Computed values

When C16H28CuN2O2 (C2/c, #15) (-1.5% (100) biaxial strain) is calculated with r²SCAN+D4, the total magnetic moment per atom is 0.02 μ_B/atom.

When Ni2Fe3 (P4/mmm, #123) (uniaxial strain ∥ [100]: +1.6%) is calculated with r2SCAN, the total magnetic moment per atom is 1.97 μ_B/atom. Experiment gives unstrained Fe0.6Ni0.4 (alloy, Fm-3m) a saturation moment per atom of 1.82 μB.

When ordered Mg0.5Cd0.5Co (P4/mmm, #123) is calculated with mBEEF (remark: not the ground state), the total magnetic moment per atom is 0.81 μ_B/atom.

We ran r2SCAN on RaCr2Bi2 (I4/mmm) (+2% biaxial strain in the (110) plane) and found that its total magnetic moment per atom is 0.00 μ_B/atom.

When Pd8Fe (I4/mmm, #139) (ferromagnetic) is calculated with r2SCAN, the total magnetic moment per atom is 0.69 μ_B/atom.

We ran r2SCAN on HfZr2VN4 (Cm) and found that its total magnetic moment per atom is 0.00 μ_B/atom.

We ran PBEsol on Pt2CoW (I4/mmm, #139) (ferromagnetic) and found that its total magnetic moment per atom is 0.13 μ_B/atom.

When PdPtNi6 (P-6m2) (spins alternating (0001) planes) is calculated with PBEsol, the total magnetic moment per atom is 0.01 μ_B/atom.

We ran HSE06 on CrGa2TeO8 (Cmmm, #65) ((001) biaxial strain, ε∥ = +2.4%, ε⊥ = 0) and found that its total magnetic moment per atom is 0.17 μ_B/atom.

We ran PBEsol+SOC on europium hydride chloride (P4/nmm, #129) (uniaxial strain ∥ [110]: +1%) and found that its total magnetic moment per atom is 2.32 μ_B/atom.

When Ag3Cr (I4/mmm, #139) is calculated with PBEsol, the total magnetic moment per atom is 1.05 μ_B/atom.

We ran PBEsol+SOC on plutonium dodecaboride (Fm-3m, #225) (uniaxial strain ∥ [001]: +2%) and found that its total magnetic moment per atom is 0.29 μ_B/atom.

We ran r2SCAN on Co6BGa2 (P-62m) and found that its total magnetic moment per atom is 0.98 μ_B/atom.

When Mn2LaGeSi (I4mm, #107) (ferromagnetic) is calculated with PBEsol, the total magnetic moment per atom is 0.70 μ_B/atom.

When Tb2O2Te (I4/mmm) is calculated with PBE0, the total magnetic moment per atom is 2.40 μ_B/atom.

When AuCoTi4 (P4/mmm, #123) is calculated with vdW-DF-cx, the total magnetic moment per atom is 0.06 μ_B/atom.

We ran r2SCAN on MgFeMnV (F-43m, #216) (remark: doubtful) and found that its total magnetic moment per atom is 0.98 μ_B/atom.

When ReZnPb2O6 (I4/m, #87) is calculated with OFR2, the total magnetic moment per atom is 0.10 μ_B/atom.

When Pd5Fe2 (C2/c, #15) is calculated with PBEsol, the total magnetic moment per atom is 1.13 μ_B/atom.

When Al3Pu (R-3m, #166) (uniaxial strain ∥ [11-20]: +3.6%) is calculated with HISS (remark: not the ground state), the total magnetic moment per atom is 1.27 μ_B/atom.

We ran HSE12s on CrVW3N5 (R3m, #160) (pressure: 3 GPa) (remark: not the ground state) and found that its total magnetic moment per atom is 0.47 μ_B/atom.

We ran LDA on MnPbBaO4 (I4mm, #107) and found that its total magnetic moment per atom is 0.00 μ_B/atom.

We ran HSE06 on RbTmO2 (R-3m) and found that its total magnetic moment per atom is 0.50 μ_B/atom.

We ran LDA on ZrTaCoSi2 (I-4m2) and found that its total magnetic moment per atom is 0.25 μ_B/atom.